Formula	System	Theory	Remark	Result
elementary step CHOH* → COH* + H* at the Al/Rh-terminated (110) surface of RhAl	-	r²SCAN+rVV10//rev-vdW-DF2	the same calculation in rev-vdW-DF2 missed its lab check	barrier height from the adsorbed reactant to the transition state 0.62 eV
4H-silicon carbide	carbon monovacancy adjacent to a carbon monovacancy, C(h) and C(k) sites, total magnetization 1 μ_B (q = +3) and 0 μ_B (q = +2)	HSE06 hybrid DFT	the pair isn't bound at some charges; other motions may carry the capture; one vibration describes it poorly; such barriers missed their lab check, and real ones can be far lower	electron capture barrier from Marcus theory (initial charge state +3) 1.76 eV
amorphous Si3N4 with 4.3 NH2 and 4.3 NH per nm²	reaction C2H5S2* → C2H4S + S* + H* at a full inhibitor layer of 1,2-ethanedithiol (bound by ethanedithiol + NH2* → C2H5S2* + NH3; 3.4 per nm²), 1.16 nm² cell	ωB97M-V//r²SCAN+rVV10	r2SCAN+rVV10 missed its lab check on layers' densities and losses; its edge-sharing tetrahedra may be unusually reactive; one patch of a glass that a learned potential made; other bonds change too; the reference surface relaxed to a lower form; the slab has a lower form	ΔE‡ 2.55 eV; reaction energy excluding product desorption 1.09 eV; energy change of reaction, with the gaseous product released from the surface 1.72 eV; desorption energy of the gaseous by-product 0.63 eV
c-silicon	substitutional gold dopant adjacent to carbon in an interstitial position, charge 0, spin 3/2, about Cs symmetry, nucleus: Si with 1 C at 1.83 Å, 3 Si at 2.32 to 2.50 Å and 1 Au at 2.48 Å, 1.83 Å from the atom with the most spin	HSE06 hybrid DFT	a state with opposed spins is lower; the ground state is unsure	integrated spin magnetization in the atom's Voronoi volume 0.151 electrons; integrated s spin density inside the atomic PAW sphere -0.004 electrons; l = 1 component of the spin population in the atom's PAW sphere 0.040 electrons; integrated d spin density inside the atomic PAW sphere 0.021 electrons
the aqueous conversion of [RuO2F2(H2O)] (trigonal bipyramidal, triplet) to [RuOF2(OH)2] (trigonal bipyramidal, singlet)	balanced by liquid water	ωB97M-V/SMD//B3LYP-D4 with no outer waters	not checked against measurements	standard Gibbs free energy change at 25 °C 6.6 kJ mol⁻¹
θ-CuAl2(001) slab with Al termination and a CH3C adsorbate layer	1.46 nm² surface supercell	rev-vdW-DF2	not checked against measurements; the surface itself rearranges	E_f per adsorbate at 5.5 nm⁻² (average, referenced to CH4(g) and H2(g)) 1.40 eV; E_f per adsorbate at 6.8 nm⁻² (average, referenced to CH4(g) and H2(g)) 1.68 eV; E_f per adsorbate at 8.2 nm⁻² (average, referenced to CH4(g) and H2(g)) 1.84 eV; E_f per adsorbate at 8.9 nm⁻² (average, referenced to CH4(g) and H2(g)) 2.04 eV; E_f per adsorbate at 9.6 nm⁻² (average, referenced to CH4(g) and H2(g)) 2.21 eV; E_f per adsorbate at 10.9 nm⁻² (average, referenced to CH4(g) and H2(g)) 2.48 eV
Si in place of one Ni atom 3.8 Å below the Ni-terminated δ-Ni2Si(100) surface	axes b < a < c, Si relaxes off the site	r²SCAN+rVV10 on rescaled rev-vdW-DF2 geometries	the same calculation in rev-vdW-DF2 missed its lab check on pure metals; the clean slab may be magnetic; run without spin, though it may be magnetic; a host atom moved far off its site	E_f(Si_Ni) vs. solid Si and FM bulk Ni 0.59 eV
the aqueous conversion of [Ni(HO2)2(H2O)4] (octahedral, triplet, ligand bound by 2 O, protonated at O ×2) to [Ni(HO2)(H2O2)(OH)(H2O)3] (octahedral, triplet, ligand bound by 2 OH, protonated at O and coordinated O ×2)	balanced by liquid water; ligand, in any protonation state: peroxide	LC-ωPBE-D3(BJ)/SMD//B3LYP-D4 with no outer waters	not checked against measurements	standard Gibbs free energy change at 25 °C 4.6 kJ mol⁻¹
the transition state of the gas-phase ligand exchange Pt(CH3)3Cp + AlH3 → PtH(CH3)2Cp + AlH2(CH3)	singlet path, step 2 of 2	ωB97X-D3(BJ)	-	Al-C bond distance (bond that forms during the reaction) 2.00 Å; MBO(Al–C) for the bond formed during the reaction 0.92
wurtzite gallium nitride	antimony incorporated on the gallium sublattice	HSE06 hybrid DFT	a charge may not be stable	photoluminescence linewidth at 300 K for recombination of a valence-band hole with the defect in charge state +1 0.60 eV
gaseous CoCl2(NH2)	name: amidodichlorocobalt	ωB97X-D3(BJ)	-	zero-point vibrational energy (ZPVE) 0.727 eV; lowest vibrational frequency in the harmonic approximation 81 cm-1; highest vibrational frequency in the harmonic approximation 3649 cm-1
gas-phase cleavage of Fe(CO)4⁺ into Fe(CO)3 and CO with charge retention on CO	-	ωB97M-V//ωB97X-D3(BJ)	not checked against measurements; unsure, as CCSD(T) disagrees; a ground state's spin is unsure	0 K dissociation energy 8.52 eV
phosphorus at the coincidence-lattice interface between Ru(0001) and the Si-terminated (111) face of cubic 3C-SiC	interfacial solute density of one atom per 0.76 nm², 4:3 surface cells in coincidence at 30°, SiC side strained by 1.4% and 1.4%	RPBE	the same calculation in r2SCAN missed its lab check; an idealized interface, with no sites tried inside the SiC; includes a transfer of charge that parted faces wouldn't have	solute-induced change in the work of separation per solute atom in the Rice-Wang model, solute on the SiC side after fracture (negative = embrittling) -1.62 eV
amorphous Ta2O5 with 4.7 OH per nm²	HfI4 adsorbed, 1.27 nm² cell	r²SCAN+rVV10	includes a surface proton's move; one patch of a glass that a learned potential made; the slab has a lower form	dipole moment change per cell upon adsorption (positive end outward = positive) -1.11 e Å; adsorption-energy ZPE correction 0.03 eV; entropy change upon adsorption within the harmonic approximation, T = 250 °C, p = 1 bar -196 J/(mol K)
the reaction MoOF4* → MoF4* + O* on Mo(321)	-	optB88-vdW//rev-vdW-DF2	the same calculation in rev-vdW-DF2 missed its lab check; it probably has a faster way to split; no saddle, as the path falls straight to the products	E_max(proposed path) − E(adsorbed reactant) 0.13 eV; highest energy on the proposed pathway, relative to the vapour-phase reactant -4.32 eV
gas-phase ion-pair formation e⁻ + RhMe(CO)4 → RhMe(CO)3⁻ + CO⁺ + e⁻	-	r²SCAN-D4//ωB97X-D3(BJ)	not checked against measurements	0 K thermochemical limit for the reaction 13.39 eV